- Ca₃PdNi(010) surface (space group P2₁/m), film thickness 4.2 Å: DFT-PBEsol electron work function 2.76 eV
- CoNi₂(001) surface (space group Immm), film thickness 7.3 Å: DFT-r2SCAN electron work function 4.40 eV
- MgY₂Sc, (110) slab, approximately 7 Å thick: DFT-r2SCAN electron work function 3.11 eV
- Ni3GeSi, (11-20) film, about 8 Å thick (on the ordered crystal's own axes), with Ti for the outermost Ge: DFT-HSE06 electron work function 4.87 eV
- Hf₄Ru₃Ir(100) surface (space group I4/mmm), film thickness 11.4 Å: HISS electron work function 4.51 eV
- VW2Si6 (space group I4/mmm), (110) surface, 9.0 Å film: vdW-DF3-opt1 electron work function 4.49 eV
- Mg₂LaAu₄Zn(112̄0) surface (space group R3̄m), film thickness 11.3 Å: r2SCAN+D3(BJ)-ATM electron work function 3.86 eV
- In₂Ga₂BAs₅(100) surface (space group I4̄m2), film thickness 5.9 Å: DFT-HSE06 electron work function 4.87 eV
- Ti₂NiP(100) surface (space group P2₁/m), film thickness 9.1 Å: DFT-PBEsol electron work function 4.33 eV
- NbS2 (space group P-6m2), sheet, 4 layers: vdW-DF-C09 electron work function 6.11 eV
- MgPt2Ni (space group I4/mmm), (100) surface, 5.9 Å film: DFT-r2SCAN electron work function 4.64 eV
- BaPdSn₃(100) surface (space group I4mm), film thickness 7.3 Å: BEEF-vdW electron work function 3.84 eV